Q: What does r2SCAN with HSE06 band edges give for a vacant Ge site in orthorhombic Li4GeO4 (lithium orthogermanate) (Cmcm) (remark: further charges may be stable)?
A: The number of unpaired electrons per defect of charge -4 is 0.00.

Q: What does r2SCAN with HSE06 band edges give for Y on Ba's site in witherite (BaCO3) (Pnma)?
A: The number of unpaired electrons per defect of charge +1 is 0.00, the number of unpaired electrons per defect of charge 0 is 1 and the number of unpaired electrons per defect of charge -1 is 0.00.